Calculated properties

[r2SCAN on HSE06 geometries] GaAs, Os incorporated on the Ga sublattice, charge 0, spin 1/2, about C3v symmetry, nucleus: As with 4 Ga at 2.45 Å, 6.12 Å from the atom with the most spin, mean of 3 alike (remark: sensitive to the k-mesh; the isotropic part lacks core polarization; in a test radical the isotropic part was over 25% off the all-electron value): A_iso(⁷⁵As) = 57.0 MHz, ⁷⁵As anisotropic hyperfine constant b (A∥ = a + 2b) = 2.61 MHz